Computed values

V6Cr2Mo3In (Immm), P = 3 GPa; DFT (r2SCAN); volume 14 Å³ per atom
Y2Si2S7 (C2/m); MGGAC; direction-averaged hole mass m_h (harmonic mean) 1.069 m_0
ScAgO2 (P63/mmc), with the lattice vectors of LuAgO2; DFT (r2SCAN); elastic modulus C33 231.7 GPa; elastic modulus C44 21.91 GPa; Poisson's ratio from the Hill-averaged bulk and shear moduli 0.284; polycrystalline P-wave velocity 5.224 km/s; aggregate shear-wave velocity V_S 2.868 km/s; Debye temperature derived from elastic moduli 380.1 K
LuFeSi (Pnma); hybrid DFT (HSE06); computed band gap 0.0 eV
ScTiCu (P-62m); DFT (r2SCAN); volume 18 Å³ per atom
Ba2ZnMoO6 (Fm-3m); DFT-PBEsol (remark: doubtful); compression modulus 142 GPa
LiZn2GaS4 (I-42m); DFT (r2SCAN); direction-averaged hole mass m_h (harmonic mean) 0.603 m_0
MgCuZn2O4 (I-42m), P = 2 GPa; DFT (r2SCAN); volume 12 Å³ per atom
Rb2Na2Pb4SbAs3 (Cm), -1% biaxial strain in the (001) plane; hybrid DFT (HSE06); first-shell Pb bond distance (max.) 2.990 Å; perpendicular strain ε_⊥ along the (001) normal 0.591 %
C3H6N8 (P-1), +2% (001) biaxial strain, out-of-plane dimension fixed; rVV10; computed minimum direct band gap 3.914 eV
Ca8Bi3SbO2 (Amm2); hybrid DFT (HSE06); computed minimum direct band gap 1.814 eV
LiAuH2S2 (Pm), at 12 GPa; optB86b-vdW; computed band gap 0.7 eV
NiPd5Si3 (I-4m2), -1.5% [100] uniaxial strain, lateral dimensions fixed; hybrid DFT (HSE06); DOS within ~0.2 eV of E_F 0.348 states/eV per atom; ΔE vs. the undeformed cell 2.688 meV per atom; uniaxial stress (tension positive) -3.965 GPa
CuC2N3 (copper(I) dicyanamide) (Cmcm); PET-MAD-S 1.6+D3(BJ) (machine-learned potential); volume 13 Å³ per atom
PbZn5S6 (P3m1); DFT-PBEsol; volume 21 Å³ per atom
A15 V3Co, +3% [110] uniaxial strain, lateral dimensions fixed; MEAM (force field); ΔE vs. the undeformed cell 8.978 meV per atom; uniaxial stress (tension positive) 7.263 GPa
gamma-InSe (R3m), +2.4% biaxial strain in the (10-10) plane, other dimensions held; r²SCAN+D3(BJ); ΔE vs. the undeformed cell 5.811 meV per atom; mean biaxial stress (tension positive) 1.249 GPa
AuC2N3 (Cmcm); HSE06+D3(BJ) (remark: doubtful: it includes the strain energy of another functional's geometry); heat of formation 0.5 eV per atom
YFe3Ni2 (P6/mmm); PBEsol+DMFT; computed band gap 0.0 eV
Sn2BAs (Cmcm); PET-OMAD-S (machine-learned potential); lowest optical phonon frequency at Γ (imaginary shown as negative) 15.08 cm⁻¹
PdCu (R-3m), P = 3 GPa; DFT (r2SCAN); a 2.693 Å; c-axis lattice parameter 12.60 Å; crystallographic density D_x 10.70 g/cc; average nearest-neighbor distance ⟨d_NN⟩ 2.613 Å; shortest Pd nearest-neighbour distance 2.613 Å; first-shell Pd bond distance (max.) 2.693 Å
stannite-type copper zinc tin sulphide, [110] axis strained uniaxially by +2.25%; hybrid DFT (HSE06); computed band gap 1.2 eV
CoIr4Zn (P4/mmm), on the lattice of CoPt4Zn; hybrid DFT (HSE06); DOS within ~0.2 eV of E_F 0.518 states/eV per atom; spin polarization near the Fermi level -0.63 %; maximum site-projected spin moment 2.256 μ_B
Al3Se2S (P3m1); rev-vdW-DF2 (remark: without LO-TO splitting); highest-frequency Γ mode without LO–TO splitting 467 cm⁻¹